| Crystal | Symmetry | Functional | Remark | Formation energy per atom [eV/atom] |
|---|---|---|---|---|
| cubic Ti$_{3}$Sb (titanium antimonide) | Pm$\bar{3}$m | DFT-LDA | doubtful: it includes the strain energy of another functional's geometry | -0.38 |
| monoclinic Ni$_{3}$Pd$_{5}$Se$_{8}$ (nickel palladium selenide) | C2/m | r2SCAN meta-GGA | - | -0.28 |